{"compound": "O vacancy in the near-interface region of amorphous Al2O3 on (001)-oriented bixbyite In2O3", "system": "at a depth of 3.0 Å in amorphous Al2O3 from interface 1, 3-fold coordinated by Al", "method": "HSE06", "remark": "one site in one model", "integrated spin density in charge state 0 [μB]": 0.00, "shortest Al-Al distance across the vacancy in charge state 0 [Å]": 2.75}
{"compound": "MgO", "space_group": "Fm-3m", "system": "Re on Mg's site, net spin 2 μB at charge +1 and 1 μB at charge 0", "method": "r²SCAN", "remark": "the carrier changes its orbital on the way; such barriers missed their lab check, and real ones can be far lower", "classical barrier to electron trapping by the defect in charge state +1, from configuration-coordinate curves [eV]": 0.10, "Marcus barrier height for electron trapping at the defect with charge +1 [eV]": 0.09, "Marcus hole-capture barrier, q = 0 [eV]": 1.56}
{"compound": "Ruddlesden-Popper Sr4Ti3O10 with 1 La for Sr and 1 Sc for Ti in 2 formula units", "system": "lowest arrangement found, stress-free, space group P1", "method": "r²SCAN+rVV10", "remark": "not checked against measurements; the Ruddlesden-Popper cell can't hold tilts that may lower it", "average bond length at the Sc sites [Å]": 2.061, "minimum first-shell bond length R_min of Sc [Å]": 2.048, "effective coordination number of Sc": 6, "maximum Sc displacement from the ideal position [Å]": 0.04, "maximum O displacement from the ideal position [Å]": 0.44}
{"compound": "ordered In0.25Al0.75As", "space_group": "P-43m", "system": "K substitutional on In, ordered alloy", "method": "DD-RSH-CAM", "shortest K–As bond length, q = -1 [Å]": 2.82, "K dopant offset from the lattice site at q = -1 [Å]": 0.57, "shortest K–As bond length, q = -2 [Å]": 2.89, "K dopant offset from the lattice site at q = -2 [Å]": 0.60}
{"compound": "amorphous In-Zn oxide (In:Zn = 5:1)", "system": "Zn atom (with a share of the trapped electrons; neighbours O at 1.94, 1.97 and 2.01 Å; nearest metal In at 2.88 Å; 4.53 Å from the defect) at interstitial H (charge -1; as a hydroxyl; nearest metals Zn at 2.5 Å, In at 2.7 Å, In at 2.9 Å, In at 2.9 Å and In at 3.1 Å)", "method": "r²SCAN", "remark": "not checked against measurements; a learned potential made the glass; it may ionize in a larger cell; metals trap two of the electrons, and in HSE06 such forms are almost never as stable as charge +1; includes a lasting rearrangement of the glass; without the cell's charged background, about 0.2 eV higher per unit of positive charge; with the core hole its sign may differ", "initial-state Zn 1s binding energy relative to the average for zinc in the defect-free film [eV]": 0.75, "change in the atom's initial-state Zn 1s binding energy on introducing the defect [eV]": 0.50}
{"compound": "GaAs(110) + 3.0 Cl/nm² (adsorbed on the bare surface)", "system": "removal of one surface atom as AsCl3(g), cell area 1.35 nm²", "method": "rev-vdW-DF2//r²SCAN+rVV10", "remark": "not checked against measurements; a rebuilt layer, which a real surface needn't reach; an upper bound", "E_rem, lowest value among the sites found, any ligands sourced from the surface [eV]": 4.05}
{"compound": "4H-silicon carbide", "space_group": "P6_3mc", "system": "complex formed by a N substitutional on C and a N substitutional on C, ground-state configuration in each charge state", "method": "HSE06", "remark": "the pair may not be bound; not checked against measurements", "change in charged-state formation energy at E_F = VBM, q = +2, hydrostatic ΔV/V = -1.5% [meV]": -115, "change in charged-state formation energy at E_F = VBM, q = +2, hydrostatic ΔV/V = +1.5% [meV]": 112, "formation enthalpy change of the defect in charge state +2 with -2% equibiaxial strain in the (001) plane, Fermi energy at the valence-band edge [meV]": -103, "formation enthalpy change of the defect in charge state +2 with +2% equibiaxial strain in the (001) plane, Fermi energy at the valence-band edge [meV]": 416, "change in defect formation energy at -1% strain under uniaxial stress along [100] for charge state +2, most favorable orientation, Fermi level at the VBM [meV]": 82, "change in defect formation energy at +1% strain under uniaxial stress along [100] for charge state +2, most favorable orientation, Fermi level at the VBM [meV]": 116}
{"compound": "Pd2Si", "space_group": "P-62m", "system": "C migration by the interstitial mechanism, in the slowest direction, within the (001) plane", "method": "PBEsol + harmonic transition-state theory on rescaled r²SCAN geometries and vibrations", "remark": "not checked against measurements; one saddle of the network is mostly a move of host atoms, with an assumed prefactor; one hop wasn't confirmed by a DFT saddle, so a barrier may be higher", "log10 diffusivity (m²/s, T = 100 °C)": -25.4, "log10 diffusivity (m²/s, T = 400 °C)": -17.1, "log10 diffusivity (m²/s, T = 800 °C)": -13.2, "activation energy for diffusion from the Arrhenius slope at 400 °C [eV]": 1.38, "log10 of the diffusion pre-exponential factor D_0 (m²/s) at 400 °C": -6.8}
{"compound": "Si-O bond breaking by H3PO4(aq) in SiO2 modeled as a Si(OSiH3)(OH)2-OSiH3 cluster", "system": "1 further explicit water, etchant at 1 mol/L, associative path", "method": "ωB97M-V/C-PCM//B3LYP-D4", "remark": "this method missed its lab check; the change with temperature is unreliable", "log10 of the Eyring rate constant per bond (s⁻¹) at 80 °C and 1 M etchant": -1.2, "log10 of the Eyring rate constant per bond (s⁻¹) at 160 °C and 1 M etchant": -0.7}
{"compound": "amorphous In-Zn-O with In:Zn = 1:1", "system": "In atom (bonded to 5 O; 3.02 Å from the defect) at interstitial H (charge +1; as a hydroxyl; nearest metals Zn at 2.5 Å, Zn at 2.5 Å, In at 2.7 Å, In at 3.0 Å and In at 3.0 Å)", "method": "HSE06 on r²SCAN geometries", "remark": "such values missed their lab check, which had only other elements; a learned potential made the glass", "¹¹⁵In quadrupolar coupling constant C_Q [MHz]": 160}
{"compound": "wurtzite AlN", "space_group": "P63mc", "system": "Ti on Al's site next to Zr on Al's site, charge -1, spin 1/2, about Cs symmetry", "method": "r²SCAN on HSE06 geometries", "remark": "the ground state is unsure", "N↑ − N↓ summed over all Al atoms [electrons]": 0.19, "N↑ − N↓ summed over all N atoms [electrons]": 0.27, "N↑ − N↓ summed over all Ti atoms [electrons]": 0.20, "N↑ − N↓ summed over all Zr atoms [electrons]": 0.35}
{"compound": "a-InGaZnO (In:Ga:Zn = 1:2:1)", "system": "O atom (bonded to 3 Ga; 3.17 Å from the defect) at an O vacancy (charge +2; the missing O was bonded to 2 Ga and 1 Zn; nearest metals Zn at 2.1 Å, Ga at 2.3 Å, Ga at 2.9 Å, Ga at 3.0 Å and Zn at 3.7 Å)", "method": "HSE06 on r²SCAN geometries", "remark": "such values missed their lab check; a learned potential made the glass", "C_Q (e²qQ/h) of ¹⁷O [MHz]": 3.55}
{"compound": "clean NiAl(110)", "system": "surface Al atom (bonded to 6 Ni and 2 Al, and to Cl of the adsorbate; 0.1 Å above the adsorbate-free surface's top heavy atom; one of 4 alike) beside intact adsorbed NbCl5, coverage 1.08 × 10¹⁴ cm⁻²", "method": "r²SCAN ΔSCF on r²SCAN+rVV10 geometries", "remark": "its lab check passed, but had no case like this", "E_B(Al 2p3/2) − E_B(substrate Al 2p3/2) [eV]": 0.38, "Al 2p3/2 initial-state shift vs. the substrate line [eV]": 0.49, "final-state (screening) contribution to the Al 2p3/2 binding energy shift from the substrate line [eV]": -0.11}
{"compound": "amorphous Ga-Zn-O with Ga:Zn = 2:1", "system": "O atom (bonded to 1 Ga and 2 Zn; 3.95 Å from the defect) at interstitial H (charge +1; as a hydroxyl; nearest metals Ga at 2.3 Å, Zn at 2.6 Å, Zn at 2.6 Å, Ga at 3.1 Å and Zn at 3.1 Å)", "method": "HSE06 on r²SCAN geometries", "remark": "such values missed their lab check; a learned potential made the glass", "C_Q (e²qQ/h) of ¹⁷O [MHz]": 6.29}
{"compound": "gas-phase dissociative ionization e⁻ + Sb(SiMe3)Cl2 → Sb(SiMe3)Cl⁺ (rearranged) + Cl + 2 e⁻", "method": "r²SCAN-D4//ωB97X-D3(BJ)", "remark": "not checked against measurements", "thermochemical threshold E_th(0 K) [eV]": 10.67}
{"compound": "clean TiN(100) surface", "system": "ordered monolayer of the carboxylic acid C19H38O2 (R-COOH → RCOO* + ½ H2, R = octadecyl), surface density 3.74 molecules per nm², 1 in each cell", "method": "BEEF-vdW on rev-vdW-DF2 geometries", "remark": "this kind of calculation missed its lab check; such changes were mostly too negative", "overlayer-induced change in work function ΔW [eV]": 0.27}
{"compound": "silanol-terminated SiO2(101) in the α-cristobalite structure, α_OH = 4.9 OH/nm² (single silanols only)", "system": "reaction O-La(C5H5)2* + O3 → O-La(C5H5)(C5H5O3)* (oxidant's insertion; following O-H* + LaCp3 → O-La(C5H5)2* + CpH; the grafted La is bonded to two O and two OH of the surface), surface supercell of 1.63 nm²", "method": "transition-state theory on HSE06-D3(BJ)//r²SCAN+rVV10", "remark": "not checked against measurements; one determinant describes ozone poorly; other bonds change too", "log10 of the rate in s⁻¹ per unoccupied site for gas-phase reactant at 1 Torr crossing the barrier at 100 °C": -0.4, "log10 of the rate in s⁻¹ per unoccupied site for gas-phase reactant at 1 Torr crossing the barrier at 200 °C": 0.0, "log10 of the rate in s⁻¹ per unoccupied site for gas-phase reactant at 1 Torr crossing the barrier at 300 °C": 0.2, "log10 of the rate in s⁻¹ per unoccupied site for gas-phase reactant at 1 Torr crossing the barrier at 400 °C": 0.4}
{"compound": "CNH2 adsorbed on Al/Cu-terminated η2-CuAl(001) (axes b < c < a)", "method": "rev-vdW-DF2", "shortest C–Al bond length between adsorbate and surface [Å]": 2.00, "shortest C–Cu bond length between adsorbate and surface [Å]": 2.24, "shortest N–Al bond length between adsorbate and surface [Å]": 2.03, "d(C–N) in the adsorbate [Å]": 1.52, "d(N–H) in the adsorbate [Å]": 1.03}
{"compound": "Si–N bond cleavage by aqueous OH⁻ in the silicon nitride cluster model SiF3-NHSiH3", "system": "4 added explicit waters, c(etchant) = 1 mol/L, associative path instead of the lowest path located", "method": "r²SCAN-D4/SMD//B3LYP-D4", "remark": "this method missed its lab check; ωB97M-V's Si-N barriers are far below those from measured etch rates", "largest free energy barrier at 25 °C measured from the reactants or any preceding minimum [kJ mol⁻¹]": 45.5}
{"compound": "β-silicon nitride", "system": "complex formed by a Hf substitutional on Si and antisite Si on the N sublattice, charge 0, spin 1/2, on the N site with 3 Si at a mean 1.74 Å, about C1 symmetry, nucleus: Si with 3 N at 1.71 to 1.88 Å and 1 Si at 2.34 Å, 2.34 Å from the atom with the most spin", "method": "DD-PBE0 on HSE06 geometries", "remark": "the isotropic part lacks core polarization", "isotropic part of the ²⁹Si hyperfine tensor [MHz]": 1.30, "anisotropic ²⁹Si hyperfine constant b (A∥ = a + 2b) [MHz]": -8.71}
{"compound": "LaAlO3 glass", "system": "reaction Al-O + H2 → Al-H + H-O of one molecule with one Al-O bond, single typical site, bond length 1.76 Å, target Al coordination: 4 O, leaving O coordination: 2 Al and 1 La, angles to the bond at O: 113°, 125°", "method": "r²SCAN on r²SCAN+rVV10 geometries", "remark": "not checked against measurements; a learned potential made the glass; other bonds change too; the search is unsure in glasses with a metal", "initial-state energy (molecule next to the bond) referenced to the free gas and the bare glass [eV]": 1.07}
{"compound": "nickel disilicide", "space_group": "Fm-3m", "system": "interstitial Cu", "method": "optB86b-vdW on r²SCAN geometries", "remark": "not checked against measurements", "Cu defect formation energy (reference: elemental bulk Cu) [eV]": 2.12}
{"compound": "SiH3Cl* → SiH2Cl* + H* over Si-terminated CoSi2(111) in the presence of 0.7 iPr-DAD per nm²", "system": "1.49 nm² cell, iPr-dad: 1,4-diisopropyl-1,4-diazabutadiene", "method": "RPBE//rev-vdW-DF2", "remark": "the saddle is mainly another motion than the bond's breaking; DFT didn't follow the whole path; the reactant is unbound in this method, so this means little", "reaction barrier measured from the adsorbed reactant [eV]": 0.38}
{"compound": "initially bare monoclinic WO3(001), after adsorbing 5.5 HBr per nm²", "system": "1.08 nm² cell", "method": "r²SCAN+rVV10", "Q_Bader (mean) of added Br bound to 1 W [e]": -0.48, "mean Br-W bond distance for added Br coordinated to 1 W [Å]": 2.596}
{"compound": "monoclinic zirconia", "system": "Cu substitutional on Zr, charge -1, atom: O with 1 Cu at 1.82 Å and 2 Zr at 2.06 to 2.19 Å, 1.8 Å from the defect", "method": "r²SCAN ΔSCF", "remark": "such values missed their lab check; the ground state's spin is unsure", "O 1s core-level shift relative to the same site in the perfect crystal [eV]": -0.17, "O 1s XPS chemical shift vs. the mean of all oxygen sites in the defect-free crystal [eV]": -0.39, "initial-state contribution to the O 1s core-level shift relative to the same site in the perfect crystal [eV]": 0.33, "ΔE_B(O 1s) due to final-state effects (vs. the same site in the pristine host) [eV]": -0.50}
{"compound": "reaction of SiF3NH2 with NH3 to form SiF2(NH2)2 and HF in the gas phase", "method": "PBE0-D3(BJ)//ωB97X-D3(BJ)", "remark": "the same calculation in ωB97M-V missed its lab check on activation energies", "enthalpy barrier at 298 K with respect to the free reactants on the singlet potential energy surface [kJ mol⁻¹]": 74.3}
{"compound": "diamond (Fd-3m) with Sn on 3.12% of the C sites (5.5×10²¹ cm⁻³)", "system": "periodic array of neutral dopants, at the undoped r2SCAN lattice, no spin-orbit coupling", "method": "HSE06 on r²SCAN geometries", "remark": "not checked against measurements; other states lie between the host-like edges", "calculated gap between occupied and unoccupied bands of the doped supercell at the sampled k-points [eV]": 4.406}
{"compound": "amorphous In-Ga-O with In:Ga = 1:5", "system": "O atom (bonded to 3 Ga; 3.18 Å from the defect) at interstitial H (charge -1; as H on metal; nearest metals Ga at 1.5 Å, Ga at 3.0 Å, Ga at 3.0 Å, Ga at 3.2 Å and Ga at 3.3 Å)", "method": "r²SCAN", "remark": "not checked against measurements; a learned potential made the glass; usually not the lowest form at this charge; without the cell's charged background, about 0.2 eV higher per unit of positive charge; with the core hole its sign may differ", "initial-state O 1s binding energy relative to the average for oxygen in the defect-free film [eV]": 0.09, "change in the atom's initial-state O 1s binding energy on introducing the defect [eV]": -0.22}
{"compound": "tetragonal (P4mm) BaTiO3(001) sandwiched between short-circuited Pt(001) electrodes", "system": "17 cation planes thick, ending in BaO, fcc Pt strained to fit the film, abrupt single-domain model, with Pb in place of all the outermost cations at its top interface, polarized toward the top interface, at the interface that the polarization points toward", "method": "r²SCAN+rVV10", "remark": "not checked against measurements", "distance between the film's outermost cation plane and the first electrode plane [Å]": 2.58, "intralayer buckling of the electrode's 1st layer [Å]": 0.18, "areal charge density σ of the nearer electrode half from Bader analysis [e/nm²]": -0.93, "⟨q_Bader⟩ of the film's outermost O atoms [e]": -1.14, "largest outward offset of the film's O from its terminal cation layer [Å]": 0.04}
{"compound": "a regular Si-Si bond with added 2 Cl near the interface of nitrided SiO2 on Si(001)", "system": "1.2 Å into the Si from interface 1", "method": "HISS", "remark": "one site in one model; the defect moves or rebonds away from this site; not checked against measurements", "defect passivation energy with chemical potentials set by Cl2 molecules (Fermi energy at Si midgap, negative if exothermic) [eV]": -0.85, "passivation reaction energy (negative if exothermic) from 2 HCl, releasing H2 (Fermi level at mid-gap of Si) [eV]": 1.19}
{"compound": "a-InGaZnO (In:Ga:Zn = 10:1:1)", "system": "O atom (bonded to 4 In; 3.79 Å from the defect) at an O vacancy (charge 0; the missing O was bonded to 3 In and 1 Ga; nearest metals Ga at 1.7 Å, In at 1.9 Å, In at 2.4 Å, In at 2.9 Å and In at 3.5 Å)", "method": "LAK on r²SCAN geometries", "remark": "such values missed their lab check; a learned potential made the glass", "C_Q (e²qQ/h) of ¹⁷O [MHz]": 3.06}
{"compound": "conversion of H2O and GeF3(NH2) to NH3 and GeF3(OH) in an aqueous medium", "system": "non-ionized species at 1 mol·L⁻¹ in pure water, solvent not modeled explicitly", "method": "r²SCAN-D4/SMD//B3LYP-D4", "remark": "checked against only a few measurements", "reaction free energy at 25 °C [kJ mol⁻¹]": -6.4}